Q: What does r2SCAN meta-GGA give for Mn6AlGe [P4/mmm]?
A: The formation energy per atom is -0.17 eV/atom.

Q: What does r2SCAN meta-GGA give for Y4HfN5 [I4, no. 79]?
A: The formation energy per atom is -1.97 eV/atom.

Task: estimate the r2SCAN meta-GGA result for NaPt3Ga2 [P6/mmm, no. 191].
Answer: formation energy per atom -0.64 eV/atom

Task: estimate the r²SCAN+rVV10 result for CaSiP2 [I-42d].
Answer: formation energy per atom -0.80 eV/atom

Task: estimate the r2SCAN meta-GGA result for Ag8Al [I4/mmm, no. 139].
Answer: formation energy per atom -0.01 eV/atom

Q: What does r2SCAN meta-GGA give for Pt5B2 [C2/c, no. 15]?
A: The formation energy per atom is -0.22 eV/atom.

Task: estimate the r2SCAN meta-GGA result for Ca2Pt8Si [Amm2, no. 38].
Answer: formation energy per atom -0.78 eV/atom

Task: estimate the r2SCAN meta-GGA result for TaRu2 [I4/mmm].
Answer: formation energy per atom -0.11 eV/atom

Q: What does r2SCAN meta-GGA give for CaTiAs2 [R-3m, no. 166]?
A: The formation energy per atom is -1.18 eV/atom.

Q: What does r²SCAN+rVV10 give for In5As3Se3 [Cm]?
A: The formation energy per atom is -0.50 eV/atom.

Q: What does r2SCAN meta-GGA give for K4BeP2 [R-3m, no. 166]?
A: The formation energy per atom is -0.52 eV/atom.

Task: estimate the r2SCAN meta-GGA result for Ta4Ni2N [Fd-3m, no. 227].
Answer: formation energy per atom -0.68 eV/atom